Task: estimate the optPBE-vdW result for the (101) surface of Ti3GaN (space group P4/mbm) (13.5 Å film).
Answer: DOS within ~0.2 eV of E<sub>F</sub> 0.922 states/eV per atom

Q: What does HISS give for a (100)-oriented tetragonal Ga<sub>3</sub>In surface (space group I4/mmm) (t<sub>film</sub> = 4.1 Å) (remark: doubtful)?
A: The DOS within ~0.2 eV of E<sub>F</sub> is 0.337 states/eV per atom.

Task: estimate the DFT-PBEsol result for a (001)-oriented tetragonal C<sub>4</sub>NbTa<sub>4</sub> surface (space group I4/m) (t<sub>film</sub> = 8.9 Å) (remark: doubtful).
Answer: DOS within ~0.2 eV of E<sub>F</sub> 0.418 states/eV per atom

Q: What does BEEF-vdW give for trigonal Ga<sub>2</sub>Ge<sub>2</sub>La (space group P-3m1)?
A: The DOS within ~0.2 eV of E<sub>F</sub> is 0.385 states/eV per atom.

Task: estimate the DFT-PBEsol result for a (010)-oriented orthorhombic Ag<sub>3</sub>Au<sub>2</sub> surface (space group Immm) (t<sub>film</sub> = 6.1 Å).
Answer: DOS within ~0.2 eV of E<sub>F</sub> 0.302 states/eV per atom

Task: estimate the DFT (LDA) result for orthorhombic Al<sub>3</sub>PtTi<sub>2</sub> (space group Cmmm).
Answer: DOS within ~0.2 eV of E<sub>F</sub> 0.704 states/eV per atom

Task: estimate the DFT (r2SCAN) result for a (100)-oriented tetragonal MoPd<sub>3</sub> surface (space group I4/mmm) (t<sub>film</sub> = 5.7 Å).
Answer: DOS within ~0.2 eV of E<sub>F</sub> 1.094 states/eV per atom

Q: What does r2SCAN+SOC give for a (110)-oriented orthorhombic InPd<sub>3</sub>Sn<sub>2</sub> surface (space group Cmcm) (t<sub>film</sub> = 12.2 Å)?
A: The DOS within ~0.2 eV of E<sub>F</sub> is 0.471 states/eV per atom.

Q: What does DFT (LDA) give for a (001)-oriented tetragonal NiPt surface (space group I4<sub>1</sub>/amd) (t<sub>film</sub> = 5.7 Å)?
A: The DOS within ~0.2 eV of E<sub>F</sub> is 1.865 states/eV per atom, the spin polarisation in the vicinity of the Fermi level is -30.38 %, the highest spin magnetic moment among all atomic sites is 0.650 Bohr magnetons, the E<sub>MAE</sub> (easy axis > 0) is -1.125 meV atom⁻¹, the areal magnetocrystalline anisotropy energy density of the film (easy axis positive) is -8.097 mJ/m² and the local orbital moment on the most magnetic species is 0.013 Bohr magnetons.

Task: estimate the hybrid DFT (HSE06) result for PdPtGe (space group P4/nmm).
Answer: DOS within ~0.2 eV of E<sub>F</sub> 0.124 states/eV per atom

Q: What does WC give for a (11-20)-oriented NiAs-type scandium monotelluride surface (space group P6<sub>3</sub>/mmc) (t<sub>film</sub> = 18.2 Å)?
A: The DOS within ~0.2 eV of E<sub>F</sub> is 0.816 states/eV per atom.

Q: What does WC give for monoclinic Au<sub>4</sub>Bi<sub>3</sub>Sn<sub>2</sub> (space group C2/m)?
A: The DOS within ~0.2 eV of E<sub>F</sub> is 0.483 states/eV per atom.

Task: estimate the LDA+U result for tetragonal Fe<sub>2</sub>Si<sub>2</sub>Tm (space group I4/mmm).
Answer: DOS within ~0.2 eV of E<sub>F</sub> 1.348 states/eV per atom, spin polarisation in the vicinity of the Fermi level -38.39 % and highest spin magnetic moment among all atomic sites 1.913 Bohr magnetons

Task: estimate the HSE12s+SOC result for tetragonal GeSc<sub>5</sub>Te<sub>4</sub> (space group I4/m).
Answer: DOS within ~0.2 eV of E<sub>F</sub> 0.503 states/eV per atom

Task: estimate the DFT (r2SCAN) result for a (001)-oriented orthorhombic CuPt<sub>2</sub> surface (space group Cmcm) (t<sub>film</sub> = 9.7 Å).
Answer: DOS within ~0.2 eV of E<sub>F</sub> 0.940 states/eV per atom

Q: What does DFT (r2SCAN) give for a (001)-oriented cubic Al<sub>12</sub>Cr surface (space group Im-3) (t<sub>film</sub> = 11.2 Å)?
A: The DOS within ~0.2 eV of E<sub>F</sub> is 0.416 states/eV per atom.

Q: What does rMS-RPBEl give for a (001)-oriented orthorhombic CrHfP surface (space group Pnma) (t<sub>film</sub> = 3.7 Å)?
A: The DOS within ~0.2 eV of E<sub>F</sub> is 0.773 states/eV per atom, the spin polarisation in the vicinity of the Fermi level is -13.13 % and the highest spin magnetic moment among all atomic sites is 0.730 Bohr magnetons.

Q: What does DFT (r2SCAN) give for a (001)-oriented tetragonal CoIr surface (space group I4<sub>1</sub>/amd) (t<sub>film</sub> = 7.4 Å)?
A: The DOS within ~0.2 eV of E<sub>F</sub> is 0.986 states/eV per atom, the spin polarisation in the vicinity of the Fermi level is -10.19 % and the highest spin magnetic moment among all atomic sites is 2.024 Bohr magnetons.

Task: estimate the DFT (r2SCAN) result for a (11-20)-oriented trigonal Al<sub>2</sub>C<sub>2</sub>MnMo<sub>3</sub> surface (space group P3m1) (t<sub>film</sub> = 5.9 Å).
Answer: DOS within ~0.2 eV of E<sub>F</sub> 0.584 states/eV per atom, spin polarisation in the vicinity of the Fermi level 5.45 % and highest spin magnetic moment among all atomic sites 3.336 Bohr magnetons

Q: What does DFT (r2SCAN) give for a (001)-oriented orthorhombic Mn<sub>3</sub>P surface (space group Cmcm) (t<sub>film</sub> = 5.2 Å) (remark: not the ground state)?
A: The DOS within ~0.2 eV of E<sub>F</sub> is 0.566 states/eV per atom, the spin polarisation in the vicinity of the Fermi level is -20.98 % and the highest spin magnetic moment among all atomic sites is 3.994 Bohr magnetons.

Q: What does hybrid DFT (HSE06) give for a (100)-oriented tetragonal Ir<sub>2</sub>P<sub>2</sub>Y surface (space group P4/nmm) (t<sub>film</sub> = 6.1 Å)?
A: The DOS within ~0.2 eV of E<sub>F</sub> is 0.288 states/eV per atom.

Q: What does DFT (r2SCAN) give for orthorhombic MoNbW<sub>4</sub> (space group Cmm2)?
A: The DOS within ~0.2 eV of E<sub>F</sub> is 0.411 states/eV per atom.

Task: estimate the DFT (r2SCAN) result for a (001)-oriented tetragonal CaSr<sub>8</sub> surface (space group I4/mmm) (t<sub>film</sub> = 5.9 Å) (remark: doubtful).
Answer: DOS within ~0.2 eV of E<sub>F</sub> 1.239 states/eV per atom

Q: What does DFT (LDA) give for a (010)-oriented orthorhombic Cu<sub>7</sub>Ga<sub>2</sub>Zn<sub>2</sub> surface (space group Imm2) (t<sub>film</sub> = 10.8 Å)?
A: The DOS within ~0.2 eV of E<sub>F</sub> is 0.288 states/eV per atom.

Task: estimate the DFT-PBEsol result for a (0001) slab of CoNi<sub>2</sub> (approximately 12 Å thick, {111} in cubic notation).
Answer: DOS within ~0.2 eV of E<sub>F</sub> 1.295 states/eV per atom, spin polarisation in the vicinity of the Fermi level -75.08 % and highest spin magnetic moment among all atomic sites 1.707 Bohr magnetons

Task: estimate the DFT (LDA) result for a (010)-oriented orthorhombic AgPd<sub>6</sub>Zn<sub>2</sub> surface (space group Fmmm) (t<sub>film</sub> = 10.9 Å).
Answer: DOS within ~0.2 eV of E<sub>F</sub> 0.570 states/eV per atom

Q: What does DFT-PBEsol give for a (101)-oriented tetragonal Nb<sub>4</sub>Si<sub>3</sub>W surface (space group I4/mcm) (t<sub>film</sub> = 6.7 Å)?
A: The DOS within ~0.2 eV of E<sub>F</sub> is 0.669 states/eV per atom.

Task: estimate the vdW-DF3-opt2 result for a (001)-oriented tetragonal La<sub>3</sub>Zn<sub>2</sub> surface (space group I4/mmm) (t<sub>film</sub> = 9.5 Å).
Answer: DOS within ~0.2 eV of E<sub>F</sub> 1.066 states/eV per atom

Q: What does DFT (LDA) give for a (100)-oriented monoclinic Ga<sub>3</sub>La surface (space group C2/m) (t<sub>film</sub> = 10.9 Å)?
A: The DOS within ~0.2 eV of E<sub>F</sub> is 0.376 states/eV per atom.

Q: What does DFT (r2SCAN) give for a (010)-oriented monoclinic La<sub>6</sub>PSb<sub>5</sub> surface (space group C2/m) (t<sub>film</sub> = 6.8 Å) (remark: doubtful)?
A: The DOS within ~0.2 eV of E<sub>F</sub> is 0.503 states/eV per atom.

Q: What does DFT-PBEsol give for a (100)-oriented tetragonal AuFe<sub>2</sub>Rh surface (space group I4/mmm) (t<sub>film</sub> = 7.6 Å)?
A: The DOS within ~0.2 eV of E<sub>F</sub> is 1.048 states/eV per atom, the spin polarisation in the vicinity of the Fermi level is -54.96 % and the highest spin magnetic moment among all atomic sites is 3.041 Bohr magnetons.

Q: What does DFT-PBEsol give for orthorhombic BaPdSb<sub>2</sub> (space group Cmcm) (remark: doubtful)?
A: The DOS within ~0.2 eV of E<sub>F</sub> is 0.308 states/eV per atom.